Fe$_{2}$Mo$_{3}$Cr (space group Amm2, No. 38) was studied in DFT (r2SCAN) (remark: doubtful: the cell and its end members may not have kept one structure), where its enthalpy of mixing ΔH$_{mix}$ from the Fmmm end members Cr$_{2}$Fe and Mo$_{2}$Fe equals -159.5 meV/atom.